DFT results

r2SCAN run on amorphous In-Ga-Zn-O (In:Ga:Zn = 3:1:2), In atom (neighbours O at 2.04, 2.09, 2.11, 2.15 and 2.32 Å; nearest metal Zn at 3.16 Å; 5.11 Å from the defect) at an O vacancy (charge +1; the missing O was bonded to 3 In and 1 Zn; nearest metals Zn at 1.7 Å, In at 2.1 Å, In at 2.4 Å, In at 2.7 Å and In at 3.4 Å) (remark: not checked against measurements; a learned potential made the glass; it may ionize in a larger cell; this method's Ga and In couplings were 30 to 70% too small in two measured radicals; the isotropic part lacks core polarization; this form is never the stable one in HSE06) finished: isotropic ¹¹⁵In hyperfine coupling = 109 MHz, principal ¹¹⁵In hyperfine value (smallest in size) = 108 MHz, principal ¹¹⁵In hyperfine value (middle in size) = 108 MHz, principal ¹¹⁵In hyperfine value (largest in size) = 111 MHz
HSE06 on r²SCAN geometries run on InGaZnO4 with an amorphous structure, Zn atom (bonded to 3 O; to 4 O without the defect; 3.80 Å from the defect) at an O vacancy holding two H (charge 0; as two H on metals; the missing O was bonded to 1 In, 1 Ga and 1 Zn; nearest metals Ga at 1.9 Å, Zn at 2.3 Å, In at 2.5 Å, Ga at 2.8 Å and Ga at 3.1 Å) (remark: such values missed their lab check; a learned potential made the glass; includes a lasting rearrangement of the glass) finished: quadrupole coupling C_Q of ⁶⁷Zn = 56.3 MHz
r²SCAN+rVV10 run on isolated slab with 3 metal-atom layers built from bulk ferroelectric Pca21 HfO2 in the (110) orientation, polar axis c, bare (remark: not checked against measurements; it may have no barrier to the lower form; only metastable) finished: spacing between cation layers 1 and 2 (counted from the surface, mean of both faces) = 1.691 Å
ωB97M-V/SMD//B3LYP-D4 run on the first intermediate in the aqueous cleavage of the Si-Ge bond of Si(GeH3)F2-GeH3 (a cluster model of SiGe) by HF2⁻, 3 further explicit waters, etchant at 1 mol/L, associative path; at this point: adduct finished: Si-Ge Wiberg bond order (bond to the leaving group) = 0.90, intrinsic atomic orbital charge on the central Si = 1.29 e, intrinsic atomic orbital charge on the leaving Ge = 0.13 e
HSE06 run on anatase TiO2 [I41/amd], Ce on Ti's site (remark: a charge may not be stable; the carriers may be the host's own; not checked against measurements) finished: highest stable charge = 4 e
PBEsol on rescaled r²SCAN geometries (VASP) run on SiC [P63mc], one Pb atom in place of Si at a (4,4) stacking fault (quadruple Shockley type) on the (0001) plane, 4H polytype, Zhdanov numbers counted towards the Si face, charge 0, relative to its hexagonal site in the bulk (remark: not checked against measurements) finished: site energy (0.9 Å from the fault's middle towards the anion face, in hexagonal stacking) = -0.008 eV, site energy (1.6 Å from the fault's middle towards the cation face, in cubic stacking) = 0.081 eV
r²SCAN+rVV10 run on (101) facet of SiO2 (α-cristobalite) terminated by NH2 at an areal density of 4.9 nm⁻², band of the antisymmetric Si-C stretch of CH3 bonded to Si (mixed with the rock of CH3 bonded to Si; symmetric Si-N stretch of NH bonded to two Si; the higher in wavenumber of 2 such; one mode per cell) at the reacting site after the step N-H* + SiMe3(NMe2) → N-SiMe3* + HNMe2, 1.6 nm² cell (remark: such values missed their lab check in r2SCAN+rVV10; one of several forms of this termination; the product may have lower forms) finished: harmonic wavenumber = 723 cm-1
PBE0-D3(BJ)/SMD//B3LYP-D4 run on reaction of the HF2⁻ anion with In(OH)2(H2O)–OIn(OH)2(H2O) (model compound for In2O3) that cleaves the In–O linkage in water, 3 further explicit waters, etchant at 1 mol/L, a path on which the metal first binds the new group (remark: this method missed its lab check; includes the metal's uptake of water; the metal may hold too few waters; forms with a further bridge, which can be much lower, were left out) finished: Gibbs energy of the reactant complex relative to the separated reactants (25 °C) = -26.5 kJ/mol, Gibbs energy of the first transition state relative to the separated reactants (In-F forms, 25 °C) = -18.9 kJ/mol, Gibbs energy of the first intermediate relative to the separated reactants (with the bond whole and a new group other than water on the metal, 25 °C) = -52.5 kJ/mol, Gibbs energy of the second transition state relative to the separated reactants (In-F forms, 25 °C) = -32.3 kJ/mol, Gibbs energy of the second intermediate relative to the separated reactants (with the bond whole and a new group other than water on the metal, 25 °C) = -66.1 kJ/mol, Gibbs energy of the third transition state relative to the separated reactants (In-O breaks, 25 °C) = -37.4 kJ/mol
CCSD(T)//ωB97X-D3(BJ) run on gas-phase dissociative electron attachment e⁻ + SiMe2Cl2 → SiMe2Cl⁻ + Cl (remark: not checked against measurements) finished: thermochemical threshold energy at 0 K = 3.37 eV
HSE06 run on θ-Al2O3 [C2/m], vacancy of Al, in its lowest form at each charge (remark: not checked against measurements) finished: relaxation volume (charge -1, Fermi level at the valence band top) = -2.5 Å³, relaxation volume (charge -1, Fermi level at the conduction band bottom) = -9.7 Å³
rev-vdW-DF2 on r²SCAN+rVV10 geometries run on hydrogenated amorphous carbon (a-C:H) with 36% H (modelled as C96H54), one CH4 molecule, at one cell's bottleneck, centred 1.8 Å from the nearest atom of the undisturbed glass, closest contact H to H 1.66 Å (remark: not checked against measurements; the glass is a bond-switching model; a lower path may be missing) finished: barrier to permeation (highest point of the easiest path through the glass, relative to the free gas) = 2.00 eV, barrier to diffusion (highest point of the easiest path through the glass, relative to the lowest site) = 2.27 eV
ωB97X-D3(BJ) run on activated complex of the gas-phase reaction in which Si2H6 silylates TiCl4 to yield Ti(SiH3)Cl3 and SiH3Cl, singlet path finished: Ti-Cl distance (breaking bond) = 2.44 Å, Ti-Cl Mayer bond order (breaking bond) = 0.61, Si-Si distance (breaking bond) = 2.63 Å, Si-Si Mayer bond order (breaking bond) = 0.43, Ti-Si distance (forming bond) = 2.56 Å, Ti-Si Mayer bond order (forming bond) = 0.72
r²SCAN + Boltzmann transport with a constant relaxation time run on ReSi [P213], r2SCAN structure (remark: this method missed its lab check on Hall coefficients for a constant mean free path; the mean Hall coefficient's sign depends on the scattering that is assumed) finished: ordinary weak-field Hall coefficient at 295 K (negative if electron-like) = -0.336 ×10⁻¹⁰ m³/C
r²SCAN+rVV10 run on Pca2₁ ZrO2 with 6.25% Si on the cation sites, (111) film at -1% biaxial strain, one quasi-random Zr30Si2O64 cell, uniform polarization reversal with the polar and spacer layers swapping roles finished: volume per cation site (at the transition state) = 33.64 Å³, calculated band gap (at the transition state) = 4.61 eV
transition-state theory on optB88-vdW//r²SCAN+rVV10 run on clean copper (111) surface, tetrakis(dimethylamido)hafnium adsorbed on a full inhibitor layer of ethanethiol (bound by EtSH → C2H5S* + ½ H2; 6.1 per nm²), 1.48 nm² cell, gas at 10 Pa (remark: not checked against measurements; with estimated vibrations) finished: log10 of the equilibrium fractional coverage by the intact molecule, ignoring reactions (250 °C) = -9.4
HSE06 run on As2Se3 [C2/m], substitutional hydrogen impurity at the selenium site (HSe), on the 4i site with 3 As neighbours at a mean 2.64 Å finished: distance from the H atom to its nearest neighbour, As (charge +1) = 1.55 Å, displacement of the H atom from the lattice site (charge +1) = 1.01 Å, distance from the H atom to its nearest neighbour, As (charge -1) = 1.54 Å, displacement of the H atom from the lattice site (charge -1) = 1.09 Å
ωB97M-V//ωB97X-D3(BJ) run on the gas-phase dissociative ionization e⁻ + TiCl3(NH2) → TiCl3 + NH2⁺ + 2 e⁻ (remark: not checked against measurements; unsure, as CCSD(T) disagrees) finished: thermochemical threshold energy at 0 K = 14.31 eV
PBEsol ΔSCF on HSE06 geometries run on amorphous Al2O3 on amorphous InGaZnO4, In atom (bonded to 6 O at 2.08 to 2.42 Å; 3.3 Å from the defect's centre; 4.4 Å into the amorphous InGaZnO4 from the interface) at a Ga vacancy with added 2 H (charge -1; 2.0 Å into the amorphous InGaZnO4 from the interface) in a stack (remark: atoms' shifts narrowly missed their lab check; one small model of the interface; includes a wider rearrangement of the stack; a lower structure may be missing) finished: core-level In 3d binding-energy shift (relative to the mean line inside the amorphous InGaZnO4 without the defect) = -0.13 eV, initial-state part of the In 3d shift (relative to the mean line inside the amorphous InGaZnO4 without the defect) = -0.13 eV, final-state (screening) part of the In 3d shift (relative to the mean line inside the amorphous InGaZnO4 without the defect) = 0.00 eV
r²SCAN+rVV10 run on Na single atom on pristine 1H-phase MoSe2 monolayer, free-standing, at the transition state for passing through finished: distance from the sheet's mid-plane = 0.25 Å, Bader charge of Na = 0.77 e, Hirshfeld moment of Na = 0.01 μB, net spin moment = 1 μB, shortest Na-Mo distance = 2.39 Å, shortest Na-Se distance = 2.45 Å
PBEsol run on wurtzite AlN alloyed with Sc at 12.5% of the cation sites, stress-free, one quasi-random Al42Sc6N48 cell, single domain finished: elastic constant C11 = 340 GPa, elastic constant C12 = 141 GPa, elastic constant C13 = 120 GPa, elastic constant C33 = 282 GPa, elastic constant C44 = 103 GPa
r²SCAN+rVV10 run on layered hexagonal (held flat) Al0.75Sc0.25N with Y on 16.7% of the cation sites, clamped to the wurtzite phase's (0001) plane at +1% biaxial strain, one quasi-random Al28Sc12Y8N48 cell finished: mean Bader charge of Al = 2.50 e, mean Bader charge of Y = 1.94 e, mean Bader charge of Sc = 1.86 e, mean Bader charge of N = -2.25 e
transition-state theory on ωB97M-V//PBE0-D3(BJ) run on gas-phase reaction HfCl3(NHtBu) → HfCl3(NH2) + Me2C=CH2 (remark: not checked against measurements) finished: log10 of the high-pressure rate constant in s⁻¹ (200 °C) = -15.6, log10 of the high-pressure rate constant in s⁻¹ (300 °C) = -10.3, log10 of the high-pressure rate constant in s⁻¹ (400 °C) = -6.6
HSE06 on r²SCAN geometries run on amorphous In-Ga-Zn-O (In:Ga:Zn = 5:1:6), O atom (bonded to 2 In and 1 Zn; 3.42 Å from the defect) at interstitial H (charge +1; as a hydroxyl; nearest metals Zn at 2.4 Å, Zn at 2.5 Å, In at 2.5 Å, Zn at 2.5 Å and Ga at 2.6 Å) (remark: such values missed their lab check; a learned potential made the glass) finished: quadrupole coupling C_Q of ¹⁷O = 4.48 MHz
r²SCAN+rVV10 run on β-Si3N4(0001) with 6.0 NH2 and 6.0 NH per nm², after adsorbing 4.0 HF per nm², 1.50 nm² cell finished: number of broken back bonds in the cell = 0.0
HSE06 run on Pd adatom on free-standing monolayer 2H-MoTe2 (remark: not checked against measurements) finished: binding energy of the free neutral atom to the sheet (positive if bound) = 1.94 eV
optB88-vdW//rev-vdW-DF2 run on H-transfer step from adsorbed CH3CH2CH2CH to the Ru(10-15) surface, CH3CH2CH2CH* → CH3CH2CH2C* + H* (remark: the same calculation in rev-vdW-DF2 missed its lab check) finished: activation barrier from the adsorbed reactant = 0.16 eV
r2SCAN run on an O vacancy holding one H in amorphous In-Ga-Zn oxide (In:Ga:Zn = 5:1:3), mean over sites, Fermi level at the conduction band minimum, against ½O2 and ½H2 (remark: a learned potential made the glass; not checked against measurements) finished: formation energy (charge +1) = 2.85 eV
optB88-vdW//rev-vdW-DF2 run on H2O adsorbed on the Co(0001) surface (remark: the same calculation in rev-vdW-DF2 missed its lab check on binding energies) finished: harmonic free energy of adsorption at 10 Pa (200 °C) = 0.60 eV, harmonic free energy of adsorption at 10 Pa (300 °C) = 0.80 eV, harmonic free energy of adsorption at 10 Pa (400 °C) = 1.01 eV
transition-state theory on rev-vdW-DF2//r²SCAN+rVV10 run on pristine TiN(100), reaction C6H6N* + H2O → aniline + OH* at a full inhibitor layer of aniline (bound by aniline → C6H6N* + ½ H2; 4.5 per nm²), 1.78 nm² cell, gas at 10 Pa (remark: r2SCAN+rVV10 missed its lab check on layers' densities and losses) finished: Arrhenius activation energy of the reaction from the adsorbed state (250 °C) = 0.06 eV, log10 of the rate constant of the reaction from the adsorbed state in s⁻¹ (250 °C) = 12.2, log10 of the reverse rate constant in s⁻¹ (250 °C) = 11.0, Arrhenius activation energy of desorption of the gaseous product (250 °C) = 1.47 eV, log10 of the rate constant of desorption of the gaseous product in s⁻¹ (250 °C) = 4.5, log10 of the reaction probability per collision (250 °C) = -1.2
scalar-relativistic Hartree-Fock run on isolated system of one neutral selenium atom and one neutral silver atom, lowest electronic state found, head-on collision, by centre-of-mass energy (remark: not checked against measurements) finished: distance of closest approach (at 1000 eV) = 0.647 Å, distance of closest approach (at 3000 eV) = 0.4637 Å
scalar-relativistic r²SCAN run on isolated system of one neutral silicon atom and one neutral yttrium atom, lowest electronic state found, spin-unrestricted finished: net number of unpaired spins (0.2 Å apart) = 1, net number of unpaired spins (0.25 Å apart) = 1, net number of unpaired spins (0.3 Å apart) = 1, net number of unpaired spins (0.35 Å apart) = 1, net number of unpaired spins (0.4 Å apart) = 1, net number of unpaired spins (0.45 Å apart) = 1
LDA run on perovskite-type SrTiO3/SrHfO3 superlattice with (110) interfaces, 1 and 1 cation planes in turn, stress-free, space group P21, pseudocubic axes a ≤ b (remark: not checked against measurements; omits the quantum motion that keeps real SrTiO3 non-polar) finished: mean polar displacement of Ti along a = 0.000 Å, mean polar displacement of Ti along b = 0.000 Å, mean polar displacement of Ti along c = 0.173 Å